Calculated properties

The (10-11) surface plane of rhombohedral Pt7Ag6 [R-3m] (4.5 Å film) was studied in HSE (remark: doubtful: it includes the strain energy of another functional's geometry), where its surface energy equals 1.40 J/m2.

Within GGA-PBEsol, Pb replacing In (PbIn) (site 4 of 6) in monoclinic In6AlSb7 [Cm] (1 in 18) is found to have a calculated gap between filled and empty levels of 0.000 eV.

Within TASK, Zr5RuSb3 [P63/mcm] is found to have a density of states within about 0.4 eV of the Fermi level of 0.685 states/eV per atom.

Co8In [I4/mmm] was studied in HSE, where its net magnetic moment equals 1.55 μB/atom.

monoclinic Cd2HgC3N6 [C2/m] was studied in PET-OMat-S (machine-learned potential), where its highest zone-centre vibration of the computed cell equals 1997 cm⁻¹.

The neutral O vacancy (VO) (next to 1 Cr, 4 Mg and 1 Ni) in tetragonal Mg6CrNiO8 [P4/mmm] (32-atom cell, from the pure elements) was studied in r²SCAN, where its formation energy equals 5.91 eV.

The (001) surface plane of monoclinic Cr2ZrS4 [C2/m] (10.8 Å film) was studied in BEEF-vdW, where its net magnetic moment equals 0.87 μB/atom.

Within MACE-MPA-0 (machine-learned potential), tetragonal Mg2ScZn [I4/mmm] (remark: without LO-TO splitting) is found to have a highest zone-center phonon frequency of 228 cm-1.

Se replacing P (SeP) in trigonal InAl3N3P [P3m1] (1 in 4) was studied in r²SCAN, where its density of states within about 0.4 eV of the Fermi level equals 0.061 states/eV per atom.

Within HSE, the (100) surface plane of tetragonal BaIn2Te4 [I422] (4.2 Å film) is found to have an electron affinity of 3.43 eV.

Within MACE-MPA-0+D3(BJ) (machine-learned potential), monoclinic HfZrSnS2Se4 [Cm] is found to have a shear modulus (Hill average) of 21.76 GPa, a Young's modulus (Hill average) of 52.38 GPa, a highest zone-centre vibration of the computed cell of 311.6 cm⁻¹, an energy of mixing from Hf2SnS2Se4 and Zr2SnS2Se4 in the P3m1 structure of -0.535 meV/atom and a Poisson's ratio (Hill average) of 0.204.

monoclinic Be6Nb8V [Pm] (far pair) was studied in r2SCAN+SOC, where its density of states within about 0.4 eV of the Fermi level equals 0.920 states/eV per atom.